compound & symmetry & functional & result \\
\hline
As2BaO8Sc & C2/m & DFT-r2SCAN & first-neighbor distance r(As–O) 1.67 angstrom; first-neighbor distance r(Sc–O) 2.08 angstrom; first-neighbor distance r(Ba–O) 2.79 angstrom \\
K6OTe2 & P-3m1 & r2SCAN+rVV10 & density of states effective mass for electrons 0.33 mₑ; 300 K effective density of conduction-band states NC 4.8e+18 per cm³; energy separation to the next conduction band 1.95 eV; valence-band hole effective mass 6.4 mₑ; hole density-of-states effective mass 6.9 mₑ; VB effective density of states at 300 K 4.6e+20 per cm³ \\
FeNi2Pt & I-4m2 & DFT-r2SCAN & magnetic polarization J 1.19 T; Fermi-level spin polarization -69 % \\
FeHO14P4Ra2 & P1 & r2SCAN+U & formation energy relative to the convex hull 0.0 meV per atom; mass density 4.82 g/cc; ΔEf with SOC -2.616 eV atom⁻¹ \\
Ce2Na3PbS6 & C2/m & DFT-r2SCAN & magnetic polarization J 0.040 T; Fermi-level spin polarization 100 % \\
Br5LiRbSc & C2/c & r2SCAN+rVV10 & density of states effective mass for electrons 4.2 mₑ; 300 K effective density of conduction-band states NC 2.2e+20 per cm³; energy separation to the next conduction band 0.06 eV; valence-band hole effective mass 4.2 mₑ; hole density-of-states effective mass 5.9 mₑ; VB effective density of states at 300 K 3.6e+20 per cm³ \\
Ga4NbRh5 & P4/mmm & DFT-r2SCAN & G-modulus 95.7 GPa; elastic modulus 251 GPa; Poisson ratio 0.31; mass density 10.6 g/cc; bulk modulus of elasticity 220 GPa; A^U 0.05 \\
potassium hexahydro-closo-hexaborate & Fm-3m & DFT-r2SCAN & bulk modulus 18 GPa \\
AlGeW & Fdd2 & DFT-r2SCAN & germanium electric field gradient (Vzz) -6.66 ×10²¹ V/m²; EFG asymmetry (Ge) 0.37; magnitude of CQ(Ge) 31.6 MHz; maximum germanium nuclear quadrupole resonance (NQR) frequency 5.20 MHz \\
GdMgNi4 & F-43m & DFT-r2SCAN & L* value 80; a* 3; b* value 8; CIELAB chroma 9 \\
Rb4AsH & C2/c & r2SCAN+rVV10 & formation energy -0.3 eV atom⁻¹ \\
Cu4MgSr & F-43m & DFT-r2SCAN & imaginary part of the interband dielectric function at 0.5 eV 97; imaginary part of the interband dielectric function at 0.75 eV 48; imaginary part of the interband dielectric function at 1 eV 24; imaginary part of the interband dielectric function at 1.25 eV 20; imaginary part of the interband dielectric function at 1.5 eV 21; imaginary part of the interband dielectric function at 2 eV 12 \\
Zr5Pb3Se & P63/mcm & DFT-r2SCAN & formation energy -0.7 eV atom⁻¹ \\
Co2IrSc5 & I4/mcm & DFT-r2SCAN & bulk modulus 98 GPa \\
BaGe6Pd12 & R-3m & DFT-r2SCAN & barium electric field gradient (Vzz) -4.15 ×10²¹ V/m²; EFG asymmetry (Ba) 0.00; magnitude of CQ(Ba) 23.7 MHz; maximum barium nuclear quadrupole resonance (NQR) frequency 11.8 MHz; germanium electric field gradient (Vzz) 4.97 ×10²¹ V/m²; EFG asymmetry (Ge) 0.70 \\
NiO6RuSb & P-31c & r2SCAN+U & total magnetic moment per atom 0.0 μB/atom \\